Calculated properties

| crystal | system | method | average N-Cu bond length to the surface before the kick [angstrom] | pre-kick Bader charge of the kicked N [e] | pre-recoil average Bader net charge of the copper atoms bonded to it [e] |
|---|---|---|---|---|---|
| pristine Cu(110) after an uptake of 1.4 N atoms nm⁻² | recoil ejection of N from the surface, outward normal impulse on an outermost nitrogen atom bound to the surface via 5 copper neighbors, 0.72 nm² simulation cell at 0 K | DFT (r2SCAN) | 1.98 | -1.11 | 0.21 |